DFT results

Compound & Symmetry & Method & Remark & Magnetic moment [μB per atom] \\
\hline
cubic TmTl$_{7}$ & #229 & DFT (r2SCAN) & 4f moments left out & 0.00 \\
cubic La$_{6}$PbBiO$_{2}$ & #225 & DFT (r2SCAN) & - & 0.00 \\
tetragonal AuAlSe$_{2}$ & #115 & r2SCAN+rVV10 & - & 0.00 \\
hexagonal Mg$_{3}$Co(CN)$_{3}$ & #176 & DFT (r2SCAN) & - & 0.00 \\
orthorhombic ZnC$_{2}$H$_{6}$ & #58 & r2SCAN+rVV10 & - & 0.00 \\
CdZnSe2 & R3m & optB86b-vdW & - & 0.00 \\
Rb3BN2 & C2/c & r2SCAN+rVV10 & - & 0.00 \\
NbAu2 & Immm & DFT (r2SCAN) & - & 0.00 \\
tetragonal ThIn$_{3}$ & #139 & DFT (r2SCAN) & - & 0.00 \\
orthorhombic CaBi$_{2}$Sb$_{2}$O$_{9}$ & #42 & DFT (r2SCAN) & - & 0.00 \\
monoclinic NiRuSb$_{2}$ & #11 & r2SCAN+rVV10 & - & 0.00 \\
cubic La$_{4}$As$_{3}$ & #220 & r2SCAN+rVV10 & - & 0.00 \\